[HSE06 on r2SCAN+rVV10 geometries] gallium-doped ZrO2 in the polar Pca2_1 phase, Ga on 6.25% of cation sites with compensating V_O on 1.56% of O sites, (111) film, -1% biaxial strain, Zr30Ga2O63 SQS cell, homogeneous polarization switching via Pbcm with O crossing the cation planes (remark: the polar phase is strongly distorted): theoretical band gap (at the transition state) = 4.95 eV
[DFT-PBEsol] bare Ru(0001), band of the C-C stretch of CH bonded to two C and Ru (mixed with the bend of CH bonded to two C and Ru; the 5th highest in wavenumber of 5 such; one mode per cell) at the reacting site after the step RuCp2 → Ru(C5H5)* + C5H5*, 1.0 nm² cell (remark: such values missed their lab check in r2SCAN+rVV10; the product may have lower forms): harmonic wavenumber = 912 cm-1
[DD-r2SCAN] Si2N2O [Cmc21], C on N's site next to a vacancy of O, in its lowest form at each charge (remark: not checked against measurements): relaxation volume (charge +1, Fermi level at the valence band top) = 9.5 Å³, relaxation volume (charge +1, Fermi level at the conduction band bottom) = 19.7 Å³, slope of the formation energy with tensile biaxial strain in the (001) plane (charge +1, Fermi level at the valence band top) = -95 meV/%, slope of the formation energy with tensile strain under uniaxial stress along [100] (charge +1, Fermi level at the valence band top) = 62 meV/%
[DFT-r2SCAN] O vacancy near the interface of SiO2 on Si0.5Ge0.5(001) strained to Si, 5.7 Å into the amorphous SiO2 from interface 1, total charge 0, reaction: Si-Si + a free H atom → Si• + H-Si, or a bridge of H (remark: one path at one site in one model; not checked against measurements): reverse barrier = 1.71 eV